compound  system  functional  mean length of its N-Ga bonds to the surface (before the kick) [Å]  Bader effective charge of the struck nitrogen atom before momentum transfer [e]  mean partial charge from Bader analysis on the gallium attached to it before momentum transfer [e]
bare GaN(10-10)  recoil ejection of N from the surface, kick 50° from the outward normal at a random open azimuth to the N atom, which has 3 N-Ga bonds to the surface and is outermost, 0.99 nm² cell at 0 K  r2SCAN meta-GGA  1.86  -1.52  1.58